Simulation summary

We ran ωB97M-V//ωB97X-D3(BJ) on gaseous Au(NH3) (name: amminegold) (remark: not checked against measurements; unsure, as CCSD(T) disagrees) and found that its EA_ad (anion is a loosely bound fragment complex) is 1.70 eV and its vertical electron detachment energy of the weakly bound anionic fragment complex is 2.13 eV.

When wurtzite AlN containing 20.8 at.% scandium relative to total cations (no applied stress, one SQS realization with cell contents Al$_{38}$Sc$_{10}$N$_{48}$) is calculated with HSE06 on r2SCAN+rVV10 geometries (remark: this method missed its lab check), the calculated band gap (counting any defect levels) is 5.03 eV.

When a Ga monovacancy ($\mathrm{V_{Ga}}$) in beta-Ga$_{2}$O$_{3}$ (Ga site with O coordination number 4 and average bond distance 1.84 Å, supercell moment 1 μB for charge -2, 0 μB for charge -3, metastable atomic arrangement for charge -2) is calculated with HISS (remark: one charge is never the lowest (negative U); this method missed its lab check), the (-3/-2) thermodynamic transition level above the valence band edge is 2.43 eV and the (-3/-2) thermodynamic transition level below the conduction band edge is 2.96 eV.

When the etch step F2(g) → F (on 1 S) + F (on 3 Mo) (F2 breaking its F-F bond) on monolayer MoS2, with one top S in 16 missing (1.40 nm² supercell) is calculated with HSE06-D3(BJ)//r2SCAN+rVV10 (remark: its k-points omit Γ, so the gap may be too wide), the calculated E$_{g}$ of the thin slab before reaction, surface states included is 1.68 eV, the E$_{HOMO}$ − E$_{vac}$ of the slab before reaction is -6.28 eV, the E$_{LUMO}$ (slab, before reaction, vs. vacuum) is -4.60 eV and the calculated HOMO–LUMO gap of the thin slab with the reaction products adsorbed, including surface states is 1.66 eV.

We ran r2SCAN on an O atom (neighbours Ga at 1.85 Å (which has 3 O), Zn at 1.88 Å (3 O), Zn at 1.92 Å (4 O); 3.3 Å from the defect) at an O vacancy (charge +1; the missing O was bonded to 3 Ga; nearest metals Ga at 1.9 Å, Ga at 2.3 Å, Zn at 2.8 Å, Ga at 3.0 Å and Zn at 3.4 Å) in amorphous gallium zinc oxide with an atomic Ga:Zn ratio of 1:1 (remark: a learned potential made the glass; this form is never the stable one in HSE06) and found that its site-projected s spin magnetisation (PAW sphere) is 0.007 electrons and its p contribution to the atom's net spin in its projector augmented-wave (PAW) sphere is 0.051 electrons.

When the reaction Ti(HCOO)4* + 4 H* (on O) → Ti vacancy holding 4 H + Ti(HCOO)4(g) at a top Ti atom (originally bonded to 5 O) on bare anatase TiO2(101) (1.55 nm² cell) is calculated with RPBE//r2SCAN+rVV10 (remark: not checked against measurements; the last uptake includes an O atom's return to its site), the desorption energy of the volatile etch product is 1.06 eV.

We ran r2SCAN+rVV10 on MoOCl$_{4}$ adsorbed on clean Si(100)-(2×2), primitive cell, buckled dimers (coverage 0.85 per nm², reacted: split into MoOCl2 (on Si) and 2 × Cl (on Si), 2 Mo-Cl bonds opened) (remark: this method missed its lab check; other products may be lower) and found that its ΔE$_{ads}$, reactive, from the gas phase (exothermic < 0) is -5.29 eV.

When an extra Mg atom in organosilicate glass (SiCOH) with one methyl group to each Si (charge +2, Fermi level at mid-gap, mean over cells' lowest sites) is calculated with PBEsol on r2SCAN geometries (remark: not checked against measurements; the glass is a bond-switching model), the insertion energy relative to bulk Mg is 0.90 eV and the incorporation energy relative to an isolated Mg atom is -0.81 eV.